Mg2Ga2Se5 (P-3m1, no. 164) was studied in r²SCAN+rVV10 with independent particles and r²SCAN+rVV10's gap, where absorption reaches 1 per μm, where its absorption onset (α = 1 μm⁻¹) equals 1.76 eV.
GaSbO4 (gallium antimonate) (I4_1md, no. 109) was studied in r²SCAN+rVV10 with independent particles and HSE06's gap, where absorption reaches 1 per μm (remark: 0.67 eV above the gap), where its absorption onset (α = 1 μm⁻¹) equals 3.57 eV.